Calculated properties

## GaAlF6 (space group No. 148)
r²SCAN, with faces that PET-OMat relaxed and DFT didn't results
formation energy ΔEf of a 5 nm nanocrystal, based on slabs optimized with a machine-learning force field alone: -3.315 eV per atom

## calcite-type aluminium orthoborate, face: (0 0 1)
r²SCAN, with faces that PET-OMat relaxed and DFT didn't results
formation energy ΔEf of a 5 nm nanocrystal, based on slabs optimized with a machine-learning force field alone: -2.900 eV per atom

## BaCeN2 (space group No. 129)
BEEF-vdW, with faces that PET-OMat relaxed and DFT didn't results
formation energy ΔEf of a 5 nm nanocrystal, based on slabs optimized with a machine-learning force field alone: -0.933 eV per atom

## BaNiO2 (space group No. 63)
r²SCAN, with faces that PET-OMat relaxed and DFT didn't results
formation energy ΔEf of a 5 nm nanocrystal, based on slabs optimized with a machine-learning force field alone: -1.985 eV per atom

## gadolinium oxide chloride (GdOCl) (space group No. 187), face: (0 0 1)
r²SCAN, with faces that PET-OMat relaxed and DFT didn't results
formation energy ΔEf of a 5 nm nanocrystal, based on slabs optimized with a machine-learning force field alone: -3.098 eV per atom

## fergusonite LaNbO4 (space group C2/c)
r²SCAN, with faces that PET-OMat relaxed and DFT didn't results
formation energy ΔEf of a 5 nm nanocrystal, based on slabs optimized with a machine-learning force field alone: -3.341 eV per atom

## SrNbB4 (space group No. 191)
PBE, with faces that PET-OMat relaxed and DFT didn't results
formation energy ΔEf of a 5 nm nanocrystal, based on slabs optimized with a machine-learning force field alone: -0.282 eV per atom

## BeAl2S4 (space group No. 82)
r²SCAN, with faces that PET-OMat relaxed and DFT didn't results
formation energy ΔEf of a 5 nm nanocrystal, based on slabs optimized with a machine-learning force field alone: -1.156 eV per atom